Simulation summary

Cu1 Pd4 Sn5 Zr5 (space group Imm2) was studied in DFT (r2SCAN), where its total magnetic moment per atom equals 0.0 Bohr magnetons per atom. Ga3 Ni4 Y2 (041) (space group Cmce) (treated as non-magnetic) was studied in DFT (r2SCAN), where its surface energy per unit area equals 1.5 J/m². Within DFT (r2SCAN), Al1 Tc2 Ti1 (210) (space group Fm-3m) is found to have a work function of 4.1 eV. The V$_\text{O}$ defect in La5 O12 Y3 (space group Pm) was studied in r2SCAN, against HSE06's band edges, where its E$_C$ − E$_D$ of the O vacancy equals 0.67 eV and its ionization energy of the deepest defect level, measured from the nearer band edge equals 1.72 eV. B1 Ta1 W1 (space group P3m1) was studied in DFT (r2SCAN), where its volume per atom equals 14 Å3/atom. Within r2SCAN+rVV10, Cl6 K2 Pb1 Sn1 (11-2) (space group P2$_1$/c) is found to have an ionization energy of 5.9 eV. Within HSEsol, Al1 As6 Li1 Mg1 Si3 (space group P2$_1$) is found to have a ΔE$_f$ of -0.4 eV atom⁻¹. Mg1 Se2 Te1 Zn2 (space group P2$_1$) was studied in r2SCAN+rVV10, where its total magnetic moment per atom equals 0.0 Bohr magnetons per atom. Within hybrid DFT (HSE06), ordered GaSe$_{0.25}$S$_{0.75}$ (space group P-3m1) is found to have a total magnetic moment per atom of 0.0 Bohr magnetons per atom. Within hybrid DFT (HSE06), Ca11 Ge17 O48 Pt2 (space group P1) is found to have a theoretical VBM–CBM gap of 3.7 eV. O1 Re2 Ti3 V1 (331) (space group Fd-3m) was studied in DFT (r2SCAN), where its surface energy per unit area equals 2.7 J/m². ordered Na$_{0.5}$Li$_{0.5}$NbTe$_2$ (space group P-3m1) (start: r²SCAN) was studied in GW (G0W0@r2SCAN), where its theoretical VBM–CBM gap equals 0.8 eV. Ca3Zr5O13 (space group P-1) was studied in hybrid DFT (HSE06), where its theoretical VBM–CBM gap equals 5.6 eV. Within DFT (r2SCAN), P1 Se2 Ti2 (space group P6$_3$/mmc) is found to have a ρ$_{calc}$ of 4.76 g/cm^3, an energy relative to the most stable decomposition products of 9 meV/atom, an E$_{coh}$ of 4.86 eV atom⁻¹ and a density of states at the Fermi level of 0.41 per eV per atom. Ag1 Cs1 S3 Zr1 (space group Cmcm) was studied in DD-r2SCANH with spin-orbit coupling, where its theoretical VBM–CBM gap equals 1.9 eV. CaTa2O6 (space group Pbcn) was studied in DFT (r2SCAN), where its ρ$_{calc}$ equals 7.28 g/cm^3, its energy relative to the most stable decomposition products equals 22 meV/atom and its E$_{coh}$ equals 7.16 eV atom⁻¹. Within DFT (r2SCAN), hafnium oxysulfide (space group P2$_1$3) is found to have a theoretical VBM–CBM gap of 3.3 eV. Within r2SCAN+rVV10, Cl2 Cs1 Tb1 Te1 (space group P4/mbm) (remark: 4f moments left out) is found to have a total magnetic moment per atom of 0.0 Bohr magnetons per atom. The P$_\text{S}$ defect in wurtzite beryllium sulphide was studied in the study of a defect (r2SCAN+rVV10, along one configuration coordinate), where its width of the acceptor-related luminescence band at room temperature equals 0.47 eV and its Huang–Rhys parameter S of the defect center equals 7.4. Within rev-vdW-DF2, Bi2 S2 Te1 (space group P321) is found to have a ρ$_{calc}$ of 6.71 g/cm^3 and an energy relative to the most stable decomposition products of 32 meV/atom. The V$_\text{Se}$ (q = 0) defect in Hg1 K2 Se1 (space group Fm-3m) was studied in r2SCAN+rVV10, where its M$_{tot}$(with vacancy) − M$_{tot}$(pristine) equals 0.00 μ_B. Within DFT (r2SCAN), Co1 Ni1 O2 (space group C2/m) is found to have a ρ$_{calc}$ of 6.48 g/cm^3, an energy relative to the most stable decomposition products of 103 meV/atom and an E$_{coh}$ of 4.85 eV atom⁻¹. Within DFT (r2SCAN), PbTa7O19 (space group C2) is found to have a ρ$_{calc}$ of 8.67 g/cm^3, an energy relative to the most stable decomposition products of 25 meV/atom and an E$_{coh}$ of 7.07 eV atom⁻¹. The (001) surface of Sc3Ta2S10 (space group P-1) was studied in r2SCAN+D4, where its surface energy per unit area equals 0.1 J/m². Within DFT (r2SCAN), the (10-1) surface of LiCuO2 (space group C2/m) is found to have a surface energy per unit area of 0.3 J/m². Within DFT (r2SCAN), As1 Hf4 N4 Te1 (space group P-6m2) is found to have a ρ$_{calc}$ of 10.26 g/cm^3, an E$_{coh}$ of 6.57 eV atom⁻¹ and a density of states at the Fermi level of 0.14 per eV per atom. Within r2SCAN+rVV10, Na8 Se12 Ta2 W1 (10-1) (space group Cc) is found to have a surface energy per unit area of 0.3 J/m². F8 S1 (space group Cmcm) was studied in r2SCAN+rVV10, where its total magnetic moment per atom equals 0.0 Bohr magnetons per atom. Hf2Al4C5 (space group R-3m) was studied in hybrid DFT (HSE06), where its total magnetic moment per atom equals 0.0 Bohr magnetons per atom. Within r2SCAN+rVV10, Cs2 In1 Rh1 Se2 Te2 (space group P2/m) is found to have a total magnetic moment per atom of 0.0 Bohr magnetons per atom. Within DFT (r2SCAN), N15 Sc14 Th1 (space group I4/m) is found to have a total magnetic moment per atom of 0.0 Bohr magnetons per atom. C2 Hf3 S2 (0001) (space group R-3m) was studied in DFT (r2SCAN), where its surface energy per unit area equals 0.1 J/m².